Task: estimate the HISS result for Zr$_4$CoCu (Cmmm, No. 65).
Answer: V/N 18.8 Å³ per atom

Q: What does r2SCAN give for LaYCu$_2$Al$_6$ (Amm2, No. 38)?
A: The V/N is 18.8 Å³ per atom.

Q: What does rSCAN give for Mg2AsCl (P4/mmm)?
A: The V/N is 20.1 Å³ per atom.

Q: What does vdW-DF-C09 give for SrK$_2$O$_2$ (C2/m, No. 12) (remark: doubtful: it relaxed to a cell whose proportions differ from the given one's by over 8%)?
A: The V/N is 20.5 Å³ per atom.

Task: estimate the PBEsol result for ordered Ba$_{0.25}$Ca$_{0.75}$ZnGe (C2/m, No. 12) (-2.4% uniaxial deformation along [001]).
Answer: V/N 22.2 Å³ per atom

Task: estimate the PBEsol+U result for SnCd2Zn2Te5 (R3m).
Answer: V/N 33.2 Å³ per atom

Q: What does MACE-MPA-0 (machine-learned potential) give for CuAg$_2$O (C2/m, No. 12)?
A: The V/N is 14.1 Å³ per atom.

Task: estimate the SCAN+rVV10 result for In$_2$SeBr$_3$Cl (Fmm2, No. 42).
Answer: V/N 32.6 Å³ per atom